| crystal | symmetry | case | functional | remark | result |
|---|---|---|---|---|---|
| YVIr₂Sb₂ | Pmn2₁, No. 31 | - | r²SCAN+rVV10 | doubtful: it includes the strain energy of another functional's geometry | formation energy -0.77 eV/atom |
| Li₂YScTe₄ | P2/m, No. 10 | - | DFT-LDA | - | volume 25.4 Å³/atom |
| Hf₂FeSi | I4̄m2, No. 119 | - | PBEsol+DMFT | - | largest lasting moment of a d shell in the paramagnet 0.338 μB; largest instantaneous moment of a d shell 1.781 μB; mass enhancement of the quasiparticles 1.258 |
| C₁₀H₄F₂O₂Te | Pnma, No. 62 | - | PBEsol+D3(BJ) | doubtful: it includes the strain energy of another functional's geometry | formation energy -0.19 eV/atom |
| B2Al3As4Sb | Imm2 | - | TASK | doubtful | hole mass (harmonic mean over directions) 0.349 m_e |
| Rb3CoH6 | Fm-3m | - | PET-OMat-S (machine-learned potential) | - | shear modulus (Hill average) 13.43 GPa; Young's modulus (Hill average) 33.48 GPa; elastic constant C11 45.62 GPa; elastic constant C12 10.17 GPa; elastic constant C44 11.15 GPa; Poisson's ratio (Hill average) 0.246 |
| Cs2PtBi2 | Cmcm | - | r²SCANh | - | calculated band gap 1.14 eV |
| Sc₃HfCo₄ | Pmmm, No. 47 | under biaxial strain of +1.5% in the (001) plane | DFT (PBEsol) | - | density of states within about 0.2 eV of the Fermi level 0.515 states/eV per atom; spin polarisation near the Fermi level 33.33 %; largest spin moment on one atom 0.509 μB; energy relative to the unstrained cell 4.415 meV/atom; mean in-plane stress, positive in tension 3.412 GPa |